rev-vdW-DF2 predicts that CH$_3$NCH* ⟶ CH$_3$NC* + H* at the Si-terminated (011) facet of RhSi (MnP structure type, lattice constants b < a < c) (remark: not checked against measurements) has a reaction energy (each species adsorbed separately) of 0.63 eV.
PBE0-D3(BJ)/SMD//B3LYP-D4 gives HF-mediated Si–Ge bond scission in the SiGe model cluster SiH(OH)$_2$-GeH$_3$ in water (3 further explicit waters, etchant at 1 mol/L, associative path) (remark: this method missed its lab check; the change with temperature is unreliable; ωB97M-V's barriers for Ge and SiGe are far above those from measured etch rates) a log10 of the Eyring rate per bond in s⁻¹ (80 °C, 1 mol/L of etchant) of 3.1.
r2SCAN-D4//ωB97X-D3(BJ) gives the gas-phase dissociative electron attachment e⁻ + iPrOH → (CH3)2COH + H⁻ (parent molecule: isopropanol) (remark: not checked against measurements) a thermochemical threshold energy at 0 K of 3.01 eV.
DFT (r2SCAN) predicts that a Zn atom (neighbours O at 2.04, 2.10, 2.14 and 2.16 Å; H at 1.70 Å; nearest metal Zn at 2.76 Å; 1.7 Å from the defect) at an O vacancy holding one H (charge 0; as H on metal; the missing O was bonded to 2 In and 1 Zn; nearest metals In at 2.0 Å, In at 2.0 Å, Zn at 3.0 Å, Zn at 3.3 Å and In at 3.7 Å) in In-Zn-O in the amorphous phase (In:Zn at. ratio 2:1) (remark: a learned potential made the glass; it may ionize in a larger cell; this form is never the stable one in HSE06) has a net s spin on the atom (in its PAW sphere) of 0.004 electrons, a net p spin on the atom (in its PAW sphere) of 0.006 electrons and a net d spin on the atom (in its PAW sphere) of 0.002 electrons.
transition-state theory on rev-vdW-DF2//r2SCAN+rVV10 gives the reaction WF6 → WF5* + F* at a full inhibitor layer of bis(dimethylamino)dimethylsilane (bound by SiMe2(NMe2)2 + H* → SiC4H12N* + C2H7N; 1.8 per nm²) on OH-terminated amorphous Al$_2$O$_3$ (7.2 OH nm⁻²) (1.11 nm² cell, gas at 10 Pa) (remark: not checked against measurements; a product has no bond to the surface, and might desorb; a surface atom is drawn up, over an unknown barrier; from a constrained structure, not a true saddle; one patch of a glass that a learned potential made; other bonds change too; the slab has a lower form; the top may be a constrained point on the way into the layer; with estimated vibrations) a log10 of the net rate per site in s⁻¹, ignoring competing reactions (250 °C) of -1.2, a log10 of the net rate per site in s⁻¹, ignoring competing reactions (400 °C) of -1.0 and a log10 of the net rate per site in s⁻¹, ignoring competing reactions (550 °C) of -1.8.
DFT (r2SCAN) predicts that iridium at an interstitial site in β-silicon nitride (charge -1) has a Bader charge of N (one atom 2.2 Å from the defect's centre) of -2.16 e, a Bader charge of N (one atom 2.3 Å from the defect's centre) of -2.20 e, a Bader charge of Si (one atom 2.3 Å from the defect's centre) of 3.01 e, a Bader charge of Si (mean over 2 atoms 2.5 Å from the defect's centre) of 2.99 e, a Bader charge of Si (one atom 2.7 Å from the defect's centre) of 3.06 e and a Bader charge of N (mean over 2 atoms 2.8 Å from the defect's centre) of -2.27 e.
hybrid DFT (HSE06) gives polar orthorhombic (Pca21) ZrO2 with Er on 18.8% of the cation sites and compensating vacancies on 4.69% of the O sites (stress-free, one quasi-random Zr26Er6O61 cell) (remark: not checked against measurements; the polar phase is strongly distorted; a more distorted form of the stress-free polar phase is lower; 4f levels left out) a theoretical band gap (counting any defect levels) of 5.04 eV.
r2SCAN+rVV10 gives the reaction Hf(NEtMe)4 → Hf(NEtMe)3* + NEtMe* (Hf(NEtMe)4 = tetrakis(ethylmethylamido)hafnium) at a full inhibitor layer of ethanol (bound by EtOH → C2H5O* + ½ H2; 6.7 per nm²), less one molecule per cell, on bare W(110) slab (1.48 nm² cell) (remark: not checked against measurements; a higher saddle may lie on the way; from a constrained structure, not a true saddle; the reference layer relaxed to a lower form) a transition-state energy (relative to the separated reactants) of 2.69 eV, an activation barrier (from the adsorbed state) of 3.54 eV and a shift of the transition-state energy by the inhibitor (inhibited less uninhibited surface, each at its best site) of 5.96 eV.